First-principles data

With one-shot HSE06 on r2SCAN+rVV10 orbitals and geometries, we obtain for an isolated slab with 6 metal-atom layers built from bulk P21/c ZrO2 in the (-111) orientation (bare 2×1 supercell of 89 Å² with 2 Al substituting for Zr and 1 O vacancy, dopants in cation layer 2 from the surface) (remark: not checked against measurements; the k-mesh can miss a band edge) an ionisation energy (face near the dopants) of 7.39 eV, an ionisation energy (far face) of 7.60 eV, an electron affinity (face near the dopants) of 2.30 eV, an electron affinity (far face) of 2.50 eV and a calculated band gap (counting any surface states) of 5.10 eV.

Calculations on a free-standing (100) ZnO slab (bct, P42/mnm) comprising 6 cation layers (Miller indices referred to a 5.5 × 5.5 × 3.3 Å cell, 2×1 surface cell, 2 H2O adsorbed per 36 Å² cell on each surface) with one-shot HSE06 on r2SCAN+rVV10 orbitals and geometries (remark: this method missed its lab check; sensitive to the arrangement of H; the k-mesh can miss a band edge) yield an ionisation energy (from the bulk band edge, mean of both faces) of 6.74 eV.

With r2SCAN+rVV10, we obtain for a free-standing (110) slab of tetragonal (P42/nmc) Hf0.5Zr0.5O2 with 6 cation layers (Miller indices w.r.t. a = 3.6, b = 3.6, c = 5.2 Å, alternating Hf/Zr planes, 1×(3O→2N) per face, 26 Å² cell) (remark: the same calculation in HSE06 missed its lab check; it may have no barrier to the lower form; only metastable; the k-mesh can miss a band edge) an ionisation energy (from the bulk band edge, face with the higher vacuum level) of 8.39 eV and an ionisation energy (from the bulk band edge, face with the lower vacuum level) of 6.75 eV.

Calculations on an isolated slab with 5 metal-atom layers built from bulk P21/c HfO2 in the (111) orientation (double-sided HCl adsorption, 3 per side per 49 Å² cell) with one-shot HSE06 on r2SCAN+rVV10 orbitals and geometries (remark: not checked against measurements; sensitive to the arrangement of H; the k-mesh can miss a band edge) yield an ionisation energy (mean of both faces) of 8.65 eV and an electron affinity (mean of both faces) of 3.84 eV.

With one-shot HSE06 on r2SCAN+rVV10 orbitals and geometries, we obtain for a free-standing (001) film of 6 cation layers cut from polar orthorhombic (Pca21) ZrO2 (polar axis c, 1×2 cell, with 2 × (OH⁻ added on the positive face and H⁺ added on the negative face), doped with 1 Nb for Zr and 1 N for O per 53 Å² cell, dopants in the outermost cation layer at the polarization's negative face) (remark: not checked against measurements; sensitive to the arrangement of H; the k-mesh can miss a band edge) an ionisation energy (polarization's positive face) of 7.57 eV, an ionisation energy (polarization's negative face) of 7.73 eV, an electron affinity (polarization's positive face) of 2.37 eV, an electron affinity (polarization's negative face) of 2.53 eV and a calculated band gap (counting any surface states) of 5.20 eV.

Calculations on a free-standing α-Al2O3(0001) slab (corundum, R-3c) with 7 cation layers (indexed with a 4.8 × 4.8 × 13.0 Å unit cell, 2×2 lateral cell, unpassivated faces, 2 Ca at Al sites plus 1 vacant O site per 78 Å² cell, dopants in the innermost layers) with one-shot HSE06 on r2SCAN+rVV10 orbitals and geometries (remark: not checked against measurements; includes a lasting rearrangement of the host; the k-mesh can miss a band edge) yield an ionisation energy (face with the higher vacuum level) of 7.23 eV, an ionisation energy (face with the lower vacuum level) of 6.79 eV, an electron affinity (face with the higher vacuum level) of 1.62 eV, an electron affinity (face with the lower vacuum level) of 1.18 eV and a calculated band gap (counting any surface states) of 5.61 eV.

Calculations on a free-standing (100) film of 6 cation layers cut from polar orthorhombic (Pca21) HfO2 (polar axis c, 1×2 cell, bare, doped with 2 In for Hf and 1 O vacancy per 51 Å² cell, dopants in the outermost cation layer) with one-shot HSE06 on r2SCAN+rVV10 orbitals and geometries (remark: not checked against measurements; the doped film is only metastable; the k-mesh can miss a band edge) yield an ionisation energy (face near the dopants) of 8.30 eV, an ionisation energy (far face) of 8.44 eV, an electron affinity (face near the dopants) of 4.26 eV, an electron affinity (far face) of 4.40 eV and a calculated band gap (counting any surface states) of 4.04 eV.

Calculations on a free-standing (100) film of 6 cation layers cut from non-polar orthorhombic (Pbcn) ZrO2 (indexed on a 5.0 × 5.6 × 5.2 Å cell, with 1 HF taken up on each face per 29 Å² cell) with r2SCAN+rVV10 (remark: not checked against measurements; the Pbcn crystal isn't quite a minimum; sensitive to the arrangement of H; the k-mesh can miss a band edge) yield an ionisation energy (mean of both faces) of 8.09 eV, an electron affinity (mean of both faces) of 3.64 eV and a calculated band gap (counting any surface states) of 4.45 eV.

With one-shot HSE06 on r2SCAN+rVV10 orbitals and geometries, we obtain for a free-standing (001) slab of antipolar orthorhombic (Pbca) HfO2 with 6 cation layers (Y in the cation layer nearest the surface, 2 Y-for-Hf substitution and 1 missing O per 52 Å² cell, nothing adsorbed, axes of the 10.0 × 5.2 × 5.0 Å cell) (remark: not checked against measurements; the k-mesh can miss a band edge) an ionisation energy (face near the dopants) of 6.49 eV, an ionisation energy (far face) of 7.84 eV, an electron affinity (face near the dopants) of 1.65 eV, an electron affinity (far face) of 2.99 eV and a calculated band gap (counting any surface states) of 4.84 eV.

Calculations on an isolated slab with 6 metal-atom layers built from bulk P21/c Hf0.5Zr0.5O2 in the (111) orientation (Hf and Zr in alternate planes, bare, doped with 1 La for Hf and 1 interstitial H per 49 Å² cell, dopants in the second cation layer) with r2SCAN+rVV10 (remark: not checked against measurements; the k-mesh can miss a band edge) yield an ionisation energy (face near the dopants) of 6.64 eV, an ionisation energy (far face) of 6.67 eV, an electron affinity (face near the dopants) of 2.84 eV, an electron affinity (far face) of 2.87 eV and a calculated band gap (counting any surface states) of 3.80 eV.

Calculations on a free-standing (100) slab of polar orthorhombic (Pca21) ZrO2 with 6 cation layers (In-doped in the outermost cation plane, 2 Zr replaced and 1 O removed per 1×2 cell of 51 Å², no adsorbates, polar axis c) with r2SCAN+rVV10 (remark: not checked against measurements; the doped film is only metastable; the k-mesh can miss a band edge) yield an ionisation energy (face near the dopants) of 7.57 eV, an ionisation energy (far face) of 7.58 eV, an electron affinity (face near the dopants) of 4.42 eV, an electron affinity (far face) of 4.43 eV and a calculated band gap (counting any surface states) of 3.15 eV.

Calculations on a free-standing rutile (P42/mnm) TiO2(110) slab with 6 cation layers (2×1 in-plane supercell, bare slab, 1 Mg replacing Ti plus 1 O vacancy in a 38 Å² cell, dopants in the topmost cation layer) with r2SCAN+rVV10 (remark: not checked against measurements; the k-mesh can miss a band edge) yield an ionisation energy (face near the dopants) of 6.94 eV, an ionisation energy (far face) of 7.52 eV, an electron affinity (face near the dopants) of 4.74 eV, an electron affinity (far face) of 5.32 eV and a calculated band gap (counting any surface states) of 2.20 eV.

With r2SCAN+rVV10, we obtain for an unsupported (100) nanosheet of 8 cation layers taken from cubic rock-salt AlN (Fm-3m) ((2×2) surface cell of 32 Å², 3 H2O adsorbed per side) (remark: the same calculation in HSE06 missed its lab check; it may have no barrier to the lower form; sensitive to the arrangement of H; only metastable; the k-mesh can miss a band edge) an ionisation energy (from the bulk band edge, mean of both faces) of 5.11 eV.

With one-shot HSE06 on r2SCAN+rVV10 orbitals and geometries, we obtain for an isolated slab with 6 metal-atom layers built from bulk P21/c HfO2 in the (111) orientation (bare, 1 Si replacing Hf per 49 Å² cell, dopants in the second cation layer of the film) (remark: not checked against measurements; the k-mesh can miss a band edge) an ionisation energy (face near the dopants) of 7.68 eV, an ionisation energy (far face) of 7.71 eV, an electron affinity (face near the dopants) of 2.08 eV, an electron affinity (far face) of 2.10 eV and a calculated band gap (counting any surface states) of 5.61 eV.

Calculations on a free-standing (100) film of 6 cation layers cut from polar orthorhombic (Pca21) Hf0.5Zr0.5O2 (polar axis c, Hf and Zr in alternate planes, 1×2 cell, bare, doped with 1 Mg for Hf and 1 O vacancy per 51 Å² cell, dopants in the middle layers) with r2SCAN+rVV10 (remark: not checked against measurements; the doped film is only metastable; the k-mesh can miss a band edge) yield an ionisation energy (face with the higher vacuum level before doping) of 7.57 eV, an ionisation energy (face with the lower vacuum level before doping) of 7.63 eV, an electron affinity (face with the higher vacuum level before doping) of 3.44 eV, an electron affinity (face with the lower vacuum level before doping) of 3.50 eV and a calculated band gap (counting any surface states) of 4.13 eV.

With one-shot HSE06 on r2SCAN+rVV10 orbitals and geometries, we obtain for a free-standing (0001) film of 7 cation layers cut from wurtzite (P63mc) GaN (2×2 cell, with 3 × (OH⁻ added on the positive face and H⁺ added on the negative face), doped with 1 In for Ga per 35 Å² cell, dopants in the outermost cation layer at the polarization's negative face) (remark: not checked against measurements; sensitive to the arrangement of H; the k-mesh can miss a band edge) an ionisation energy (polarization's positive face) of 5.69 eV, an ionisation energy (polarization's negative face) of 4.70 eV, an electron affinity (polarization's positive face) of 2.70 eV, an electron affinity (polarization's negative face) of 1.72 eV and a calculated band gap (counting any surface states) of 2.99 eV.

Calculations on a free-standing (101) slab of tetragonal (P42/nmc) Hf0.5Zr0.5O2 with 6 cation layers (indexed on a 3.6 × 3.6 × 5.2 Å cell, Hf and Zr in alternate planes, bare, doped with 1 Ce for Hf per 45 Å² cell, dopants in the middle layers) with one-shot HSE06 on r2SCAN+rVV10 orbitals and geometries (remark: not checked against measurements; the k-mesh can miss a band edge) yield an ionisation energy (mean of both faces) of 7.89 eV, an electron affinity (mean of both faces) of 3.38 eV and a calculated band gap (counting any surface states) of 4.51 eV.

With r2SCAN+rVV10, we obtain for an unsupported (101) thin film of I41/amd anatase TiO2 with a thickness of 6 metal-atom layers (bare 2×1 supercell of 39 Å² with 1 Be substituting for Ti and 1 O vacancy, dopants in cation layer 2 from the surface) (remark: not checked against measurements; the k-mesh can miss a band edge) an ionisation energy (face near the dopants) of 7.96 eV, an ionisation energy (far face) of 7.38 eV, an electron affinity (face near the dopants) of 5.59 eV, an electron affinity (far face) of 5.01 eV and a calculated band gap (counting any surface states) of 2.36 eV.

With r2SCAN+rVV10, we obtain for a free-standing (001) film of 6 cation layers cut from monoclinic (P21/c) HfO2 (2×1 cell, bare, doped with 1 Mg for Hf and 1 O vacancy per 53 Å² cell, dopants in the second cation layer) (remark: not checked against measurements; the k-mesh can miss a band edge) an ionisation energy (face near the dopants) of 7.96 eV, an ionisation energy (far face) of 7.42 eV, an electron affinity (face near the dopants) of 3.78 eV, an electron affinity (far face) of 3.24 eV and a calculated band gap (counting any surface states) of 4.18 eV.

Calculations on a free-standing α-Al2O3(11-20) slab (corundum, R-3c) with 6 cation layers (indexing cell: 4.8 × 4.8 × 13.0 Å, surface substitution: O → 2 Cl, count on each face: 1 per 36 Å² cell) with r2SCAN+rVV10 (remark: not checked against measurements; the k-mesh can miss a band edge) yield an ionisation energy (mean of both faces) of 7.54 eV, an electron affinity (mean of both faces) of 2.07 eV and a calculated band gap (counting any surface states) of 5.47 eV.

With one-shot HSE06 on r2SCAN+rVV10 orbitals and geometries, we obtain for an isolated slab with 6 metal-atom layers built from bulk P21/c ZrO2 in the (001) orientation (bare 2×1 supercell of 54 Å² with 2 Dy substituting for Zr and 1 O vacancy, dopants in cation layer 2 from the surface) (remark: not checked against measurements; includes a lasting rearrangement of the host; the k-mesh can miss a band edge; 4f levels left out) an ionisation energy (face near the dopants) of 8.29 eV, an ionisation energy (far face) of 8.86 eV, an electron affinity (face near the dopants) of 2.89 eV, an electron affinity (far face) of 3.46 eV and a calculated band gap (counting any surface states) of 5.40 eV.

With r2SCAN+rVV10, we obtain for a free-standing rutile (P42/mnm) GeO2(101) slab with 6 cation layers (2×1 cell of area 46 Å², 2 O on each side replaced one-for-one with NH) (remark: the same calculation in HSE06 missed its lab check; sensitive to the arrangement of H; the k-mesh can miss a band edge) an ionisation energy (from the bulk band edge, mean of both faces) of 7.32 eV.

With r2SCAN+rVV10, we obtain for a substrate-free film of 6 cation layers cut parallel to (100) from crystalline TiO2 of the α-PbO2 structure type (Pbcn) (indexing cell 4.5 Å × 5.5 Å × 4.9 Å, H2O uptake of 1 per 27 Å² per side) (remark: the same calculation in HSE06 missed its lab check; sensitive to the arrangement of H; the k-mesh can miss a band edge) an ionisation energy (from the bulk band edge, mean of both faces) of 7.42 eV.

Calculations on a free-standing (111) slab of polar orthorhombic (Pca21) HfO2 with 6 cation layers (polar c axis, 1×2 supercell, 2 OH⁻ adsorbed on the positive surface and as many H⁺ on the negative, 2 Al substituting for Hf and 1 O vacancy, all per 90 Å² cell, dopants in the central layers) with one-shot HSE06 on r2SCAN+rVV10 orbitals and geometries (remark: not checked against measurements; sensitive to the arrangement of H; the k-mesh can miss a band edge) yield an ionisation energy (polarization's positive face) of 7.22 eV, an ionisation energy (polarization's negative face) of 6.77 eV, an electron affinity (polarization's positive face) of 1.62 eV, an electron affinity (polarization's negative face) of 1.17 eV and a calculated band gap (counting any surface states) of 5.60 eV.